Calculations on orthorhombic LaZnAl intermetallic in Imm2, no. 44 with GGA-PBEsol yield a softest optical mode frequency at q = 0 (negative if unstable) of 69.61 cm⁻¹.